* Si at the Σ = 19 (331)[1$\bar{1}$0] symmetric tilt boundary in face-centered cubic Cu, segregant areal density 0.9 nm^-2: r2SCAN (remark: this method missed its lab check) min. E$_{seg}$, E(most stable segregation site) − E(most stable site in bulk Cu) -0.21 eV